DFT results

When cubic ordered Mg1.75Zn0.25Si in P-43m is calculated with r2SCAN meta-GGA, the mean atomic volume is 20.6 Å3/atom.